single W atom on freestanding 1T-PtS2 monolayer with one S vacancy in the top S layer by rev-vdW-DF2 on r2SCAN+rVV10 geometries (remark: the same calculation in r2SCAN+rVV10 missed its lab check) => energy at the penetration transition state, referenced to the free atom -2.53 eV
single Rh atom on freestanding pristine monolayer HfSe2 in the 1T phase by RPBE on r2SCAN+rVV10 geometries (remark: the same calculation in r2SCAN+rVV10 missed its lab check; may not be converged) => energy at the penetration transition state, referenced to the free atom -2.20 eV